Relaxed structures from a DFT study of Pd at the Σ11 (332)[1-10] symmetric tilt grain boundary in fcc Cu

They can include metastable forms and reference structures, such as a clean host or a free molecule. Learned potentials proposed many of the starting structures, and made any amorphous part.

A slab (Cu247Pd), relaxed in r2SCAN with the first 40 atoms held:
248
Lattice="10.1135 0 0 5.0567 11.8591 0 0 0 36.2" pbc="T T F"
Cu 3.795 3.041 16.538
Cu 6.323 3.041 16.538
Cu 8.852 3.041 16.538
Cu 11.379 3.041 16.538
Cu 2.531 0.816 16.65
Cu 5.059 0.816 16.65
Cu 7.587 0.816 16.65
Cu 10.115 0.816 16.65
Cu 6.323 10.397 17.02
Cu 8.852 10.397 17.02
Cu 11.379 10.397 17.02
Cu 13.908 10.397 17.02
Cu 3.795 6.149 17.54
Cu 6.323 6.149 17.54
Cu 8.852 6.149 17.54
Cu 11.379 6.149 17.54
Cu 5.059 8.313 17.496
Cu 7.587 8.313 17.496
Cu 10.115 8.313 17.496
Cu 12.644 8.313 17.496
Cu 1.266 0.22 18.663
Cu 3.795 0.22 18.663
Cu 6.323 0.22 18.663
Cu 8.852 0.22 18.663
Cu 2.531 2.384 18.707
Cu 5.059 2.384 18.707
Cu 7.587 2.384 18.707
Cu 10.115 2.384 18.707
Cu 3.795 4.467 19.183
Cu 6.323 4.467 19.183
Cu 8.852 4.467 19.183
Cu 11.379 4.467 19.183
Cu 5.059 6.745 19.553
Cu 7.587 6.745 19.553
Cu 10.115 6.745 19.553
Cu 12.644 6.745 19.553
Cu 6.323 8.971 19.665
Cu 8.852 8.971 19.665
Cu 11.379 8.971 19.665
Cu 13.908 8.971 19.665
Cu 6.319 11.562 6.496
Cu 8.847 11.562 6.496
Cu 11.376 11.563 6.496
Cu 13.904 11.562 6.496
Cu 5.055 9.447 6.798
Cu 7.583 9.447 6.798
Cu 10.112 9.447 6.798
Cu 12.64 9.447 6.798
Cu 3.791 7.31 7.148
Cu 6.319 7.31 7.148
Cu 8.848 7.31 7.148
Cu 11.376 7.31 7.148
Cu 2.527 5.164 7.5
Cu 5.055 5.164 7.5
Cu 7.583 5.164 7.5
Cu 10.112 5.164 7.5
Cu 3.791 3.02 7.851
Cu 6.32 3.02 7.851
Cu 8.848 3.02 7.851
Cu 11.377 3.02 7.851
Cu 2.527 0.905 8.239
Cu 5.055 0.905 8.239
Cu 7.584 0.905 8.239
Cu 10.112 0.905 8.239
Cu 6.321 10.574 8.701
Cu 8.849 10.574 8.701
Cu 11.377 10.574 8.701
Cu 13.906 10.574 8.701
Cu 5.057 8.39 9.039
Cu 7.585 8.39 9.039
Cu 10.114 8.39 9.039
Cu 12.642 8.39 9.039
Cu 3.792 6.218 9.393
Cu 6.321 6.218 9.393
Cu 8.849 6.218 9.393
Cu 11.377 6.218 9.393
Cu 2.529 4.052 9.755
Cu 5.058 4.052 9.756
Cu 7.586 4.051 9.756
Cu 10.114 4.051 9.756
Cu 1.266 1.91 10.168
Cu 3.794 1.91 10.168
Cu 6.323 1.91 10.168
Cu 8.851 1.91 10.168
Cu 5.059 11.649 10.592
Cu 7.588 11.649 10.592
Cu 10.116 11.649 10.591
Cu 12.645 11.649 10.592
Cu 6.324 9.473 10.937
Cu 8.852 9.473 10.937
Cu 11.381 9.473 10.937
Cu 13.909 9.473 10.937
Cu 5.059 7.298 11.288
Cu 7.588 7.298 11.288
Cu 10.116 7.298 11.288
Cu 12.644 7.298 11.288
Cu 3.795 5.125 11.655
Cu 6.324 5.125 11.655
Cu 8.852 5.125 11.655
Cu 11.38 5.125 11.655
Cu 2.53 2.975 12.063
Cu 5.058 2.975 12.063
Cu 7.586 2.975 12.063
Cu 10.115 2.975 12.063
Cu 1.264 0.861 12.524
Cu 3.792 0.861 12.524
Cu 6.321 0.861 12.524
Cu 8.849 0.861 12.524
Cu 5.056 10.546 12.851
Cu 7.585 10.546 12.851
Cu 10.113 10.546 12.851
Cu 12.641 10.546 12.851
Cu 3.791 8.378 13.188
Cu 6.32 8.378 13.188
Cu 8.848 8.378 13.188
Cu 11.376 8.378 13.188
Cu 5.056 6.207 13.546
Cu 7.584 6.207 13.546
Cu 10.113 6.207 13.546
Cu 12.641 6.207 13.546
Cu 3.793 4.029 13.946
Cu 6.321 4.029 13.946
Cu 8.85 4.029 13.946
Cu 11.378 4.029 13.946
Cu 2.529 1.956 14.468
Cu 5.057 1.956 14.468
Cu 7.586 1.956 14.468
Cu 10.114 1.956 14.467
Cu 6.322 11.605 14.767
Cu 8.851 11.605 14.767
Cu 11.379 11.605 14.767
Cu 13.908 11.605 14.767
Cu 5.058 9.427 15.11
Cu 7.587 9.427 15.11
Cu 10.115 9.427 15.109
Cu 12.643 9.427 15.11
Cu 3.795 7.3 15.44
Cu 6.323 7.3 15.44
Cu 8.852 7.3 15.44
Cu 11.38 7.3 15.44
Cu 2.53 5.068 15.776
Cu 5.059 5.069 15.776
Cu 7.587 5.068 15.776
Cu 10.115 5.069 15.776
Cu 5.059 10.999 20.428
Cu 7.587 10.999 20.427
Cu 10.115 10.999 20.426
Cu 12.644 11 20.427
Cu 1.266 1.371 20.764
Cu 3.794 1.37 20.764
Cu 6.323 1.37 20.765
Cu 8.851 1.371 20.764
Cu 2.529 3.497 21.094
Cu 5.058 3.497 21.095
Cu 7.586 3.497 21.094
Cu 10.115 3.497 21.096
Cu 3.794 5.675 21.436
Cu 6.322 5.674 21.436
Cu 8.85 5.675 21.436
Cu 11.379 5.675 21.436
Cu 5.057 7.884 21.735
Cu 7.586 7.885 21.733
Cu 10.114 7.885 21.734
Cu 12.642 7.886 21.733
Cu 6.322 9.96 22.255
Cu 8.85 9.96 22.255
Cu 11.378 9.96 22.255
Cu 13.906 9.96 22.255
Cu 2.527 0.277 22.66
Cu 5.056 0.277 22.657
Cu 7.585 0.278 22.659
Cu 10.113 0.278 22.659
Cu 1.263 2.448 23.018
Cu 3.791 2.447 23.017
Cu 6.32 2.447 23.017
Cu 8.848 2.448 23.018
Cu 2.528 4.614 23.352
Cu 5.056 4.614 23.355
Cu 7.585 4.614 23.352
Cu 10.113 4.615 23.354
Cu 3.792 6.788 23.678
Cu 6.323 6.788 23.678
Cu 8.849 6.79 23.677
Cu 11.378 6.79 23.677
Cu 5.058 8.906 24.132
Cu 7.588 8.906 24.135
Cu 10.115 8.906 24.136
Cu 12.642 8.906 24.135
Cu 6.324 11.054 24.548
Cu 8.853 11.055 24.548
Cu 11.38 11.055 24.549
Cu 13.909 11.055 24.548
Cu 2.531 1.368 24.921
Cu 5.06 1.367 24.917
Cu 7.589 1.369 24.921
Cu 10.116 1.369 24.921
Cu 3.794 3.541 25.27
Cu 6.325 3.541 25.27
Cu 8.852 3.543 25.272
Cu 11.38 3.543 25.272
Cu 2.527 5.715 25.613
Cu 5.059 5.717 25.608
Cu 7.591 5.715 25.613
Cu 10.116 5.716 25.612
Cu 3.794 7.841 26.023
Cu 6.322 7.841 26.023
Cu 8.852 7.839 26.028
Cu 11.378 7.84 26.029
Cu 5.057 9.977 26.445
Cu 7.587 9.978 26.444
Cu 10.114 9.979 26.448
Cu 12.641 9.978 26.444
Cu 1.265 0.285 26.812
Cu 3.792 0.288 26.811
Cu 6.32 0.288 26.811
Cu 8.847 0.285 26.812
Cu 2.526 2.46 27.176
Cu 5.057 2.461 27.167
Cu 7.587 2.46 27.176
Cu 10.113 2.451 27.169
Cu 3.792 4.645 27.501
Cu 6.32 4.645 27.501
Cu 8.845 4.648 27.513
Cu 11.38 4.648 27.513
Cu 5.055 6.839 27.946
Cu 7.578 6.841 27.947
Cu 12.646 6.842 27.947
Cu 10.112 6.833 27.956
Cu 6.319 8.946 28.35
Cu 13.905 8.946 28.349
Cu 8.849 8.941 28.353
Cu 11.375 8.942 28.352
Cu 5.055 11.082 28.703
Cu 7.59 11.08 28.7
Cu 10.111 11.088 28.704
Cu 12.633 11.08 28.7
Cu 1.283 1.344 29.066
Cu 8.826 1.343 29.067
Cu 3.796 1.377 29.058
Cu 6.313 1.377 29.058
Cu 2.565 3.528 29.421
Cu 5.054 3.526 29.405
Cu 7.543 3.528 29.421
Pd 10.11 3.52 29.512
Cu 3.8 5.657 29.701
Cu 6.308 5.657 29.701
Cu 8.813 5.705 29.717
Cu 11.409 5.704 29.717

A slab (Cu247Pd), relaxed in r2SCAN with the first 40 atoms held:
248
Lattice="10.1135 0 0 5.0567 11.8591 0 0 0 36.2" pbc="T T F"
Cu 3.795 3.041 16.538
Cu 6.323 3.041 16.538
Cu 8.852 3.041 16.538
Cu 11.379 3.041 16.538
Cu 2.531 0.816 16.65
Cu 5.059 0.816 16.65
Cu 7.587 0.816 16.65
Cu 10.115 0.816 16.65
Cu 6.323 10.397 17.02
Cu 8.852 10.397 17.02
Cu 11.379 10.397 17.02
Cu 13.908 10.397 17.02
Cu 3.795 6.149 17.54
Cu 6.323 6.149 17.54
Cu 8.852 6.149 17.54
Cu 11.379 6.149 17.54
Cu 5.059 8.313 17.496
Cu 7.587 8.313 17.496
Cu 10.115 8.313 17.496
Cu 12.644 8.313 17.496
Cu 1.266 0.22 18.663
Cu 3.795 0.22 18.663
Cu 6.323 0.22 18.663
Cu 8.852 0.22 18.663
Cu 2.531 2.384 18.707
Cu 5.059 2.384 18.707
Cu 7.587 2.384 18.707
Cu 10.115 2.384 18.707
Cu 3.795 4.467 19.183
Cu 6.323 4.467 19.183
Cu 8.852 4.467 19.183
Cu 11.379 4.467 19.183
Cu 5.059 6.745 19.553
Cu 7.587 6.745 19.553
Cu 10.115 6.745 19.553
Cu 12.644 6.745 19.553
Cu 6.323 8.971 19.665
Cu 8.852 8.971 19.665
Cu 11.379 8.971 19.665
Cu 13.908 8.971 19.665
Cu 6.319 11.563 6.498
Cu 8.847 11.563 6.498
Cu 11.376 11.563 6.498
Cu 13.904 11.563 6.498
Cu 5.055 9.448 6.801
Cu 7.583 9.448 6.801
Cu 10.111 9.448 6.8
Cu 12.64 9.448 6.8
Cu 3.791 7.311 7.15
Cu 6.319 7.311 7.151
Cu 8.848 7.311 7.151
Cu 11.376 7.311 7.151
Cu 2.526 5.165 7.503
Cu 5.055 5.165 7.503
Cu 7.583 5.165 7.503
Cu 10.112 5.165 7.503
Cu 3.791 3.021 7.854
Cu 6.32 3.021 7.853
Cu 8.848 3.02 7.854
Cu 11.376 3.021 7.854
Cu 2.527 0.906 8.241
Cu 5.055 0.906 8.241
Cu 7.584 0.906 8.241
Cu 10.112 0.906 8.241
Cu 6.32 10.574 8.703
Cu 8.849 10.575 8.703
Cu 11.377 10.575 8.703
Cu 13.905 10.574 8.703
Cu 5.057 8.391 9.041
Cu 7.585 8.391 9.041
Cu 10.113 8.391 9.041
Cu 12.642 8.391 9.041
Cu 3.792 6.219 9.395
Cu 6.321 6.219 9.396
Cu 8.849 6.219 9.396
Cu 11.377 6.219 9.395
Cu 2.529 4.052 9.757
Cu 5.058 4.052 9.758
Cu 7.586 4.052 9.757
Cu 10.114 4.052 9.758
Cu 1.266 1.911 10.17
Cu 3.794 1.911 10.169
Cu 6.323 1.911 10.169
Cu 8.851 1.911 10.17
Cu 5.059 11.649 10.593
Cu 7.588 11.649 10.593
Cu 10.116 11.649 10.593
Cu 12.645 11.649 10.593
Cu 6.324 9.474 10.938
Cu 8.852 9.474 10.938
Cu 11.381 9.474 10.938
Cu 13.909 9.474 10.938
Cu 5.059 7.298 11.289
Cu 7.588 7.298 11.289
Cu 10.116 7.298 11.289
Cu 12.645 7.298 11.289
Cu 3.795 5.125 11.656
Cu 6.324 5.125 11.657
Cu 8.852 5.125 11.656
Cu 11.38 5.125 11.656
Cu 2.53 2.976 12.065
Cu 5.058 2.976 12.065
Cu 7.586 2.976 12.065
Cu 10.114 2.976 12.065
Cu 1.264 0.861 12.525
Cu 3.792 0.861 12.525
Cu 6.321 0.861 12.524
Cu 8.849 0.861 12.525
Cu 5.056 10.546 12.852
Cu 7.585 10.546 12.852
Cu 10.113 10.546 12.852
Cu 12.641 10.546 12.852
Cu 3.791 8.378 13.189
Cu 6.32 8.378 13.189
Cu 8.848 8.378 13.189
Cu 11.376 8.378 13.189
Cu 5.056 6.207 13.547
Cu 7.585 6.207 13.547
Cu 10.113 6.207 13.547
Cu 12.641 6.207 13.547
Cu 3.793 4.03 13.947
Cu 6.321 4.029 13.947
Cu 8.85 4.029 13.947
Cu 11.378 4.029 13.946
Cu 2.529 1.956 14.468
Cu 5.058 1.956 14.468
Cu 7.586 1.956 14.468
Cu 10.114 1.956 14.468
Cu 6.322 11.605 14.767
Cu 8.851 11.605 14.767
Cu 11.379 11.605 14.767
Cu 13.907 11.605 14.767
Cu 5.058 9.427 15.11
Cu 7.587 9.427 15.11
Cu 10.115 9.427 15.11
Cu 12.643 9.428 15.11
Cu 3.795 7.3 15.44
Cu 6.323 7.301 15.44
Cu 8.851 7.301 15.44
Cu 11.38 7.3 15.44
Cu 2.53 5.069 15.776
Cu 5.059 5.069 15.776
Cu 7.587 5.068 15.777
Cu 10.116 5.069 15.776
Cu 5.059 10.999 20.426
Cu 7.587 10.999 20.426
Cu 10.115 10.998 20.426
Cu 12.644 10.999 20.426
Cu 1.266 1.371 20.765
Cu 3.794 1.371 20.764
Cu 6.322 1.371 20.762
Cu 8.851 1.371 20.764
Cu 2.529 3.497 21.093
Cu 5.057 3.497 21.093
Cu 7.586 3.498 21.093
Cu 10.115 3.497 21.093
Cu 3.793 5.674 21.435
Cu 6.322 5.675 21.436
Cu 8.851 5.675 21.435
Cu 11.379 5.675 21.436
Cu 5.058 7.885 21.734
Cu 7.585 7.885 21.734
Cu 10.114 7.884 21.734
Cu 12.642 7.884 21.734
Cu 6.321 9.959 22.255
Cu 8.849 9.959 22.254
Cu 11.378 9.959 22.253
Cu 13.907 9.959 22.254
Cu 2.527 0.277 22.656
Cu 5.056 0.277 22.655
Cu 7.584 0.277 22.655
Cu 10.113 0.278 22.656
Cu 3.79 2.449 23.016
Cu 6.319 2.447 23.013
Cu 8.848 2.449 23.016
Cu 1.263 2.45 23.019
Cu 2.527 4.615 23.351
Cu 5.055 4.615 23.351
Cu 7.585 4.615 23.351
Cu 10.113 4.615 23.351
Cu 3.793 6.789 23.677
Cu 6.321 6.788 23.68
Cu 8.848 6.789 23.677
Cu 11.378 6.789 23.678
Cu 5.058 8.904 24.136
Cu 7.586 8.905 24.136
Cu 10.114 8.905 24.134
Cu 12.643 8.905 24.134
Cu 6.323 11.055 24.546
Cu 8.852 11.054 24.544
Cu 11.38 11.053 24.544
Cu 13.908 11.054 24.545
Cu 2.53 1.369 24.915
Cu 5.059 1.367 24.912
Cu 7.587 1.367 24.912
Cu 10.116 1.369 24.915
Cu 3.794 3.544 25.269
Cu 6.323 3.542 25.263
Cu 8.852 3.544 25.269
Cu 11.38 3.548 25.278
Cu 2.53 5.715 25.61
Cu 5.058 5.716 25.611
Cu 7.588 5.716 25.611
Cu 10.116 5.716 25.61
Cu 3.792 7.839 26.028
Cu 6.322 7.839 26.03
Cu 8.851 7.839 26.028
Cu 11.378 7.84 26.027
Cu 5.056 9.98 26.442
Cu 7.585 9.98 26.442
Cu 10.114 9.978 26.442
Cu 12.641 9.978 26.443
Cu 1.263 0.288 26.807
Cu 3.792 0.286 26.805
Cu 6.319 0.286 26.805
Cu 8.847 0.286 26.805
Cu 2.527 2.46 27.165
Cu 5.056 2.458 27.16
Cu 7.585 2.458 27.16
Cu 10.112 2.46 27.166
Cu 3.789 4.643 27.508
Cu 6.319 4.64 27.498
Cu 8.85 4.643 27.507
Cu 11.376 4.65 27.523
Cu 10.101 6.836 27.946
Cu 12.65 6.836 27.947
Cu 5.056 6.835 27.955
Cu 7.581 6.834 27.955
Cu 6.319 8.949 28.346
Cu 8.846 8.948 28.346
Cu 11.375 8.945 28.348
Cu 13.904 8.948 28.346
Cu 5.053 11.089 28.698
Cu 7.583 11.089 28.698
Cu 10.111 11.089 28.698
Cu 12.638 11.089 28.698
Cu 6.318 1.375 29.049
Cu 1.261 1.372 29.053
Cu 3.79 1.374 29.05
Cu 8.846 1.374 29.05
Cu 2.535 3.501 29.411
Cu 5.056 3.51 29.402
Cu 7.58 3.51 29.402
Cu 10.1 3.501 29.411
Cu 3.83 5.637 29.716
Cu 6.318 5.629 29.7
Cu 8.806 5.637 29.715
Pd 11.374 5.688 29.844

A slab (Cu247Pd), relaxed in r2SCAN with the first 40 atoms held:
248
Lattice="10.1135 0 0 5.0567 11.8591 0 0 0 36.2" pbc="T T F"
Cu 3.795 3.041 16.538
Cu 6.323 3.041 16.538
Cu 8.852 3.041 16.538
Cu 11.379 3.041 16.538
Cu 2.531 0.816 16.65
Cu 5.059 0.816 16.65
Cu 7.587 0.816 16.65
Cu 10.115 0.816 16.65
Cu 6.323 10.397 17.02
Cu 8.852 10.397 17.02
Cu 11.379 10.397 17.02
Cu 13.908 10.397 17.02
Cu 3.795 6.149 17.54
Cu 6.323 6.149 17.54
Cu 8.852 6.149 17.54
Cu 11.379 6.149 17.54
Cu 5.059 8.313 17.496
Cu 7.587 8.313 17.496
Cu 10.115 8.313 17.496
Cu 12.644 8.313 17.496
Cu 1.266 0.22 18.663
Cu 3.795 0.22 18.663
Cu 6.323 0.22 18.663
Cu 8.852 0.22 18.663
Cu 2.531 2.384 18.707
Cu 5.059 2.384 18.707
Cu 7.587 2.384 18.707
Cu 10.115 2.384 18.707
Cu 3.795 4.467 19.183
Cu 6.323 4.467 19.183
Cu 8.852 4.467 19.183
Cu 11.379 4.467 19.183
Cu 5.059 6.745 19.553
Cu 7.587 6.745 19.553
Cu 10.115 6.745 19.553
Cu 12.644 6.745 19.553
Cu 6.323 8.971 19.665
Cu 8.852 8.971 19.665
Cu 11.379 8.971 19.665
Cu 13.908 8.971 19.665
Cu 6.319 11.563 6.492
Cu 8.847 11.563 6.492
Cu 11.375 11.563 6.491
Cu 13.904 11.563 6.491
Cu 5.055 9.448 6.793
Cu 7.583 9.448 6.794
Cu 10.111 9.448 6.793
Cu 12.64 9.448 6.793
Cu 3.791 7.311 7.143
Cu 6.319 7.311 7.144
Cu 8.848 7.311 7.144
Cu 11.376 7.311 7.144
Cu 2.526 5.165 7.496
Cu 5.055 5.165 7.496
Cu 7.583 5.165 7.496
Cu 10.112 5.165 7.496
Cu 3.791 3.021 7.847
Cu 6.32 3.021 7.847
Cu 8.848 3.021 7.847
Cu 11.376 3.021 7.847
Cu 2.527 0.906 8.236
Cu 5.055 0.906 8.236
Cu 7.584 0.906 8.235
Cu 10.112 0.906 8.235
Cu 6.32 10.575 8.698
Cu 8.849 10.575 8.698
Cu 11.377 10.575 8.698
Cu 13.905 10.575 8.698
Cu 5.057 8.391 9.036
Cu 7.585 8.391 9.036
Cu 10.113 8.391 9.036
Cu 12.642 8.391 9.036
Cu 3.792 6.219 9.391
Cu 6.32 6.219 9.391
Cu 8.849 6.219 9.391
Cu 11.377 6.219 9.391
Cu 2.529 4.052 9.753
Cu 5.057 4.052 9.753
Cu 7.586 4.052 9.753
Cu 10.114 4.052 9.753
Cu 1.266 1.911 10.165
Cu 3.794 1.911 10.165
Cu 6.322 1.911 10.165
Cu 8.851 1.911 10.165
Cu 5.059 11.649 10.589
Cu 7.588 11.649 10.589
Cu 10.116 11.649 10.589
Cu 12.644 11.649 10.589
Cu 6.324 9.474 10.935
Cu 8.852 9.474 10.935
Cu 11.38 9.474 10.935
Cu 13.909 9.474 10.934
Cu 5.059 7.298 11.286
Cu 7.588 7.298 11.286
Cu 10.116 7.298 11.286
Cu 12.644 7.298 11.286
Cu 3.795 5.125 11.653
Cu 6.324 5.125 11.653
Cu 8.852 5.125 11.653
Cu 11.38 5.125 11.653
Cu 2.53 2.976 12.061
Cu 5.058 2.975 12.062
Cu 7.586 2.975 12.061
Cu 10.114 2.975 12.061
Cu 1.264 0.861 12.522
Cu 3.792 0.861 12.522
Cu 6.321 0.861 12.522
Cu 8.849 0.861 12.522
Cu 5.056 10.546 12.85
Cu 7.584 10.546 12.85
Cu 10.113 10.546 12.85
Cu 12.641 10.546 12.85
Cu 3.791 8.378 13.187
Cu 6.319 8.378 13.187
Cu 8.848 8.378 13.187
Cu 11.376 8.378 13.186
Cu 5.056 6.207 13.545
Cu 7.584 6.207 13.544
Cu 10.113 6.207 13.544
Cu 12.641 6.207 13.544
Cu 3.793 4.029 13.945
Cu 6.321 4.029 13.944
Cu 8.85 4.029 13.944
Cu 11.378 4.029 13.944
Cu 2.529 1.956 14.467
Cu 5.057 1.956 14.467
Cu 7.586 1.956 14.467
Cu 10.114 1.955 14.467
Cu 6.322 11.605 14.766
Cu 8.851 11.605 14.766
Cu 11.379 11.605 14.766
Cu 13.907 11.605 14.766
Cu 5.058 9.427 15.109
Cu 7.586 9.427 15.109
Cu 10.115 9.427 15.109
Cu 12.643 9.427 15.109
Cu 3.795 7.3 15.439
Cu 6.323 7.3 15.439
Cu 8.851 7.3 15.439
Cu 11.38 7.3 15.439
Cu 2.53 5.068 15.775
Cu 5.059 5.068 15.775
Cu 7.587 5.068 15.775
Cu 10.115 5.069 15.775
Cu 5.059 10.999 20.425
Cu 7.587 10.998 20.426
Cu 10.116 10.999 20.426
Cu 12.644 10.999 20.426
Cu 1.266 1.372 20.763
Cu 3.794 1.372 20.763
Cu 6.322 1.372 20.764
Cu 8.851 1.372 20.763
Cu 2.529 3.499 21.095
Cu 5.058 3.499 21.095
Cu 7.586 3.499 21.095
Cu 10.114 3.499 21.095
Cu 3.794 5.675 21.439
Cu 6.322 5.675 21.439
Cu 8.85 5.675 21.438
Cu 11.379 5.675 21.438
Cu 5.057 7.882 21.739
Cu 7.585 7.883 21.735
Cu 10.114 7.883 21.738
Cu 12.644 7.883 21.736
Cu 6.321 9.958 22.254
Cu 8.85 9.958 22.254
Cu 11.378 9.958 22.254
Cu 13.907 9.959 22.254
Cu 2.529 0.277 22.656
Cu 5.056 0.278 22.657
Cu 7.584 0.277 22.655
Cu 10.113 0.279 22.654
Cu 1.264 2.449 23.017
Cu 3.792 2.449 23.017
Cu 6.32 2.449 23.017
Cu 8.848 2.449 23.016
Cu 2.529 4.616 23.358
Cu 5.057 4.616 23.357
Cu 7.585 4.616 23.358
Cu 10.113 4.616 23.357
Cu 3.793 6.787 23.687
Cu 6.322 6.787 23.687
Cu 8.848 6.788 23.683
Cu 11.38 6.788 23.684
Cu 5.059 8.903 24.14
Cu 7.583 8.906 24.135
Cu 10.115 8.904 24.137
Cu 12.647 8.906 24.136
Cu 6.324 11.056 24.543
Cu 8.854 11.052 24.546
Cu 11.38 11.052 24.547
Cu 13.91 11.056 24.543
Cu 2.533 1.366 24.914
Cu 5.06 1.368 24.916
Cu 7.587 1.366 24.914
Cu 10.116 1.369 24.913
Cu 3.795 3.543 25.273
Cu 6.324 3.542 25.273
Cu 8.851 3.542 25.272
Cu 11.382 3.542 25.272
Cu 2.531 5.716 25.626
Cu 5.059 5.715 25.621
Cu 7.588 5.716 25.626
Cu 10.116 5.712 25.614
Cu 3.797 7.838 26.041
Cu 6.32 7.838 26.041
Cu 8.835 7.85 26.022
Cu 11.395 7.85 26.022
Cu 5.058 9.984 26.442
Cu 7.581 9.986 26.442
Cu 10.114 9.976 26.449
Cu 12.648 9.986 26.443
Cu 1.262 0.29 26.805
Cu 3.793 0.283 26.809
Cu 6.32 0.283 26.809
Cu 8.851 0.29 26.805
Cu 2.531 2.451 27.167
Cu 5.056 2.454 27.169
Cu 7.582 2.45 27.167
Cu 10.113 2.454 27.167
Cu 3.794 4.636 27.514
Cu 6.317 4.635 27.514
Cu 8.833 4.614 27.521
Cu 11.392 4.615 27.521
Cu 5.055 6.829 27.981
Cu 7.549 6.831 27.991
Pd 10.112 6.846 28.035
Cu 12.675 6.832 27.991
Cu 6.311 8.958 28.353
Cu 8.819 8.999 28.366
Cu 11.405 9 28.365
Cu 13.913 8.959 28.352
Cu 5.055 11.098 28.704
Cu 7.572 11.107 28.705
Cu 10.111 11.101 28.709
Cu 12.651 11.107 28.705
Cu 1.26 1.377 29.06
Cu 3.792 1.369 29.061
Cu 6.317 1.369 29.061
Cu 8.85 1.377 29.06
Cu 2.538 3.488 29.425
Cu 5.054 3.495 29.419
Cu 7.571 3.487 29.425
Cu 10.111 3.499 29.422
Cu 3.8 5.604 29.731
Cu 6.308 5.604 29.731
Cu 8.806 5.57 29.776
Cu 11.416 5.57 29.776
